Task: estimate the LDA result for NaMg₄SbBi₂ (space group P4/mmm).
Answer: atomic volume 28.9 Å³ per atom

Task: estimate the HSE06 result for V₂In (space group I4/mmm) (biaxially strained by -3% in the (001) plane).
Answer: atomic volume 15.2 Å³ per atom

Q: What does M06-SX give for Zn₂SnSe₃S (space group Cm)?
A: The atomic volume is 24.6 Å³ per atom.

Q: What does TM give for AuCuIn2Te4 (space group I-42m)?
A: The atomic volume is 31.0 Å³ per atom.